Computed values

We ran r²SCAN+rVV10 on the reaction [C8H18O3P]H* + Ru(EtCp)2 → [C8H18O3P]Ru(EtCp)* + EtCpH (Ru(EtCp)2 = bis(ethylcyclopentadienyl)ruthenium) at a full inhibitor layer of octylphosphonic acid (bound by OctPO3H2 → PC8H18O3* + ½ H2; 5.7 per nm²), less one molecule per cell, on bare (0001) face of ruthenium (in-plane cell area 1.57 nm²) (remark: not checked against measurements; a product has no bond to the surface, and might desorb; the reference layer relaxed to a lower form) and found that its adsorbed-product state energy with respect to the isolated reactants is 2.49 eV.
We ran optB88-vdW//r²SCAN+rVV10 on the reaction Si-H* + HfCl4 → Si-HfCl3* + HCl on Si(100)-(2×1) with one Si–NH2 and one Si–H per dimer and all Si–NH2 sites along the same edge of the row (in-plane cell area 1.18 nm²) (remark: not checked against measurements) and found that its adsorbed-product state energy with respect to the isolated reactants is 0.35 eV, its reaction energy to the fully separated products, referenced to the separated reactants is 0.75 eV, its ΔE_rxn (separated reactants → separated products, surface annealed) is 0.59 eV and its desorption energy E_des of the gas-phase product is 0.40 eV.